Calculated properties

compound  symmetry  case  functional  remark  formation energy [eV]
trigonal BaSrZn2SiSn  P3m1, trigonal  neutral Zn vacancy (V_Zn) (next to 3 Sn), 24-site supercell, all Δμ = 0 relative to the elemental phases  r²SCAN+SOC  doubtful: it includes the strain energy of another functional's geometry  0.9
tetragonal ordered Mg0.25Zn0.75O  I4/mmm, tetragonal  neutral Zn vacancy (V_Zn) (site 1 of 2), 40-site supercell, all Δμ = 0 relative to the elemental phases  LDA  doubtful: it includes the strain energy of another functional's geometry  3.9
tetragonal Ag2ZnAsS4  I-4, tetragonal  neutral Ag-on-As antisite defect (Ag_As), 32-site supercell, all Δμ = 0 relative to the elemental phases  r²SCAN+D3(BJ)-ATM  -  -0.1
V2CS2  P-3m1  neutral C vacancy, 35-atom cell, from the pure elements  LDA  doubtful: it includes the strain energy of another functional's geometry  1.6
trigonal Mn2Ga2Ge  P-3m1, trigonal  neutral Ge interstitial (Ge_i), 30-site supercell, all Δμ = 0 relative to the elemental phases  r2SCAN  -  1.5
Ta2W2MoS10  -  neutral Ta-on-W antisite defect (Ta_W) (site 1 of 2) in a sheet, 30-site supercell, all Δμ = 0 relative to the elemental phases  optPBE-vdW  doubtful: it includes the strain energy of another functional's geometry  -0.6
monoclinic Cd4HgS2Se3  Cm, monoclinic  neutral Se vacancy (V_Se) (next to 3 Cd and 1 Hg), 30-site supercell, all Δμ = 0 relative to the elemental phases  PET-OMat-S (machine-learned potential)  -  1.7
Na3FeF6  P21/c  neutral F vacancy (site 1 of 3), 40-atom cell, from the pure elements  r²SCAN+rVV10  doubtful: it includes the strain energy of another functional's geometry  4.8